DFT-r2SCAN run on BaSnN2 (P4/nmm, No. 129) finished: cell length a = 4.110 Å, unit-cell parameter c = 8.471 Å, density = 6.594 g cm⁻³, average distance from each atom to its closest neighbor = 2.228 Å
DFT-PBEsol run on VNbMoP3 (R3, No. 146), -0.8% biaxial strain in the (0001) plane finished: volume per atom = 14.1 Å³/atom